the (202̄1) hexagonal EuPr surface in No. 187 was studied in r2SCAN, where its surface energy equals 0.7 J/m².